Task: estimate the HSE06 result for Nb substituting for Hf in Be2Hf (P6/mmm) (1 in 12).
Answer: density of states within about 0.4 eV of the Fermi energy 0.398 states/eV per atom

Q: What does HISS give for NiCu2Al (P4/mmm)?
A: The density of states within about 0.4 eV of the Fermi energy is 0.307 states/eV per atom.

Task: estimate the LDA result for Mg substituting for In in alpha′-Ag3In (Pm-3m) (1 in 8).
Answer: density of states within about 0.4 eV of the Fermi energy 0.299 states/eV per atom

Task: estimate the HSE06 result for a neutral vacancy on the calcium sublattice in BaCaCuBiO5 (P4mm) (36 atoms per supercell).
Answer: density of states within about 0.4 eV of the Fermi energy 0.073 states/eV per atom

Task: estimate the r2SCAN+D3(BJ)-ATM+SOC result for a neutral S vacancy (site 4 of 4) in TaMoS4 (R3m) (24-atom cell).
Answer: density of states within about 0.4 eV of the Fermi energy 0.404 states/eV per atom

Q: What does MS-PBEl give for a neutral zirconium-on-iridium antisite defect in Zr4IrGa (I422) (24 atoms per supercell)?
A: The density of states within about 0.4 eV of the Fermi energy is 1.068 states/eV per atom.

Q: What does r2SCAN+SOC give for MgAg2Zn (Fm-3m)?
A: The density of states within about 0.4 eV of the Fermi energy is 0.264 states/eV per atom.

Task: estimate the LDA result for yttrium-site hafnium in Y2Pt2Bi (P4/mbm) (1 in every 12 substituted) (remark: doubtful).
Answer: density of states within about 0.4 eV of the Fermi energy 0.433 states/eV per atom

Q: What does HSE06 give for MoPt2 (Cmcm)?
A: The density of states within about 0.4 eV of the Fermi energy is 0.410 states/eV per atom.

Q: What does r²SCAN give for Ca10Bi4O3 (I4/mmm)?
A: The density of states within about 0.4 eV of the Fermi energy is 0.445 states/eV per atom.

Task: estimate the HSE06 result for a neutral tellurium-on-selenium antisite defect in Y2TeSe (P63/mmc) (32 atoms per supercell).
Answer: density of states within about 0.4 eV of the Fermi energy 0.302 states/eV per atom

Q: What does HSE06 give for a neutral vacancy on the palladium sublattice in PdAg3 (P63/mmc) (24 atoms per supercell)?
A: The density of states within about 0.4 eV of the Fermi energy is 0.222 states/eV per atom.

Q: What does r²SCAN give for neutral interstitial antimony in Sc5Sb4Se (Immm) (30 atoms per supercell)?
A: The density of states within about 0.4 eV of the Fermi energy is 0.272 states/eV per atom.

Task: estimate the BEEF-vdW result for a neutral hafnium-on-zinc antisite defect in Hf4ZnInC2 (P-6m2) (32 atoms per supercell).
Answer: density of states within about 0.4 eV of the Fermi energy 0.394 states/eV per atom

Task: estimate the r²SCAN result for a neutral Sn-on-Cu antisite (site 1 of 6) in NiCu11Sn4 (Pmm2) (32-atom cell).
Answer: density of states within about 0.4 eV of the Fermi energy 0.269 states/eV per atom

Task: estimate the r2SCAN+rVV10 result for Pd5S2 (P-1).
Answer: density of states within about 0.4 eV of the Fermi energy 0.562 states/eV per atom

Task: estimate the PBEsol result for Zn4SnPbTe8 (Amm2).
Answer: density of states within about 0.4 eV of the Fermi energy 0.263 states/eV per atom and energy relative to the composition-weighted average of Zn2PbTe4 and Zn2SnTe4 in their I-42m forms 2.237 meV/atom

Q: What does HSE06 give for Ta6NbCo6 (R-3m)?
A: The density of states within about 0.4 eV of the Fermi energy is 0.676 states/eV per atom.

Q: What does vdW-DF2 give for Ir4CoRu4 (Imm2)?
A: The density of states within about 0.4 eV of the Fermi energy is 0.986 states/eV per atom.

Task: estimate the HSE06 result for tin-site bismuth in ζ-Cu10Sn3 (P63/m) (1 in every 6 substituted).
Answer: density of states within about 0.4 eV of the Fermi energy 0.189 states/eV per atom

Q: What does r²SCAN give for Hf2Ta2V3C7 (R-3m)?
A: The density of states within about 0.4 eV of the Fermi energy is 0.410 states/eV per atom.

Task: estimate the EV93 result for Mn2Co3PtNi2 (Cmmm).
Answer: density of states within about 0.4 eV of the Fermi energy 1.236 states/eV per atom, spin polarisation of the electronic states near the Fermi level -29.74 % and highest spin magnetic moment among all atomic sites 3.338 μ_B

Task: estimate the r²SCAN result for neutral interstitial hydrogen in La2O (P4/mmm) (24 atoms per supercell).
Answer: density of states within about 0.4 eV of the Fermi energy 0.824 states/eV per atom

Q: What does TM give for rocksalt lanthanum monotelluride (Fm-3m)?
A: The density of states within about 0.4 eV of the Fermi energy is 0.620 states/eV per atom.